DFT results

We ran r2SCAN+D4 on Al2(CN2)Br4 [#12] and found that its field gradient Vzz at N is -3.35 10²¹ V/m², its asymmetry η of the gradient at N is 0.65 and its frequency of ¹⁴N's highest NQR line is 1.510 MHz.